Computed values

## Ge<sub>8</sub>Si<sub>7</sub>C in No. 8, -0.8% strain applied along the [001] axis
PET-OMat-S (machine-learned potential) results
volume: 20.3 Å³/atom

## Ce2ZrO6 in P-3m1
PBEsol results
volume: 12.3 Å³/atom